Calculated properties

Compound; Theory; Remark; Thermochemical threshold energy at 0 K [eV]
gas-phase dissociative electron attachment e⁻ + In(NHMe)3 → In(NHMe)2⁻ + NHMe; B2GP-PLYP-D3(BJ)//ωB97X-D3(BJ); not checked against measurements; 0.78